When MnO₆PbTe (P312, trigonal) is calculated with optB86b-vdW+U (remark: not the ground state), the calculated maximum bandgap in the neighbourhood of the Fermi energy is 1.027 eV and the calculated E_gap (HOMO-LUMO) is 1.027 eV.